Crystal & Space group & Theory & Density of states within about 0.4 eV of the Fermi energy [states/eV per atom] \\
\hline
As$_5$PSc$_6$ & C2/m & r2SCAN+D3(BJ) & 0.119 \\